Simulation summary

We ran r²SCAN on cubic Co₇Ni₉ in Pm-3m and found that its lightness (L*) is 82, its a* (CIELAB colour) is -2, its b* is -1 and its C* value in CIELAB color space is 2.

We ran r²SCAN on cubic ErHg in Pm-3m and found that its lightness (L*) is 76, its a* (CIELAB colour) is 1, its b* is -3 and its C* value in CIELAB color space is 4.

When La2Pd3ZnSb4 in P-4m2 is calculated with r²SCAN, the lightness (L*) is 76, the a* (CIELAB colour) is 1, the b* is 0.00 and the C* value in CIELAB color space is 1.

We ran r²SCAN+rVV10 on orthorhombic Sc₄Bi₃Se in Cmmm and found that its lightness (L*) is 70, its a* (CIELAB colour) is 0.00, its b* is -2 and its C* value in CIELAB color space is 2.

We ran r²SCAN on monoclinic RuIrSi₂ in Cm and found that its lightness (L*) is 71, its a* (CIELAB colour) is 2, its b* is -6 and its C* value in CIELAB color space is 6.

When hexagonal CuNbSe₂ in P6₃mc is calculated with r²SCAN, the lightness (L*) is 70, the a* (CIELAB colour) is 5, the b* is 2 and the C* value in CIELAB color space is 5.

When monoclinic La₄As₂PTe in P2/m is calculated with r²SCAN+rVV10, the lightness (L*) is 62, the a* (CIELAB colour) is 1, the b* is -2 and the C* value in CIELAB color space is 2.

We ran r²SCAN on tetragonal Zn₂Ga₉Al in P4/mmm and found that its lightness (L*) is 96, its a* (CIELAB colour) is -1, its b* is -1 and its C* value in CIELAB color space is 1.